First-principles data

Task: estimate the r2SCAN+SOC result for a neutral Ta-on-Ti antisite defect (Ta_Ti) (site 1 of 2) in tetragonal Ti3Ta2NbRu6 intermetallic (I4/mmm) (24-atom cell).
Answer: electronic DOS in a window of about ±0.4 eV centered on the Fermi energy 1.103 states/eV per atom

Q: What does GGA-PBEsol give for a (1 1 0) slab of tetragonal GdPtSi (gadolinium platinum silicide) (I41md) (5.8 Å film)?
A: The net spin moment is 2.36 μB per atom.

Q: What does BEEF-vdW give for hexagonal BaMnCO3F2 (P63/m)?
A: The highest spin moment of any atom is 4.523 μ_B.

Task: estimate the PBEsol+SOC result for In substituting for Mn in Ca2MnO3 (P-3m1) (1 in 4) (remark: doubtful: the moment doesn't fit the electron count, so bands are partly filled on this k-mesh).
Answer: net spin magnetic moment per cell 14.85 μ_B, highest spin moment of any atom 4.404 μ_B and largest absolute orbital contribution to an atom's magnetic moment 0.002 μ_B